DFT results

| crystal | space group | system | method | remark | result |
|---|---|---|---|---|---|
| PbSnSTe | R3m | - | PBEsol | doubtful: the gap is so narrow that the bands may be inverted | mean electron mass 0.12 electron masses |
| MoSeTe | - | two-dimensional (2D) nanosheet, parallel-stacked bilayer with Te in the hollow position | rev-vdW-DF2 | doubtful | electron affinity 5.0 eV |
| Ge$_4$S$_2$TeSe | Pm | periodic 3/3 multilayer | LDA | doubtful: it includes the strain energy of another functional's geometry | energy of formation -0.3 eV per atom |
| MnBi$_2$Te$_4$ | - | two-dimensional (2D) nanosheet, parallel-stacked bilayer, Te on top of Bi | PBE+D3(BJ) | - | calculated band gap 0.5 eV |
| Ba2AgAuBi2 | P-6m2 | 1 + 1 superlattice | PET-OMAD-S (machine-learned potential) | - | energy of formation -0.7 eV per atom |
| TiVCrN3 | P-3m1 | - | LDA | - | calculated band gap 0.0 eV |
| Ga$_4$PAs$_2$Sb | Amm2 | - | PBE | - | lattice constant a 4.107 Å; lattice constant b 8.229 Å; lattice constant c 11.62 Å; density 4.918 g/cm³; mean distance to the nearest neighbour 2.464 Å; mean distance from Ga to its 4 nearest neighbours 2.518 Å |
| BiSbSeTe$_2$ | - | two-dimensional (2D) nanosheet | PBEsol+D3 | doubtful | ionization potential 5.0 eV |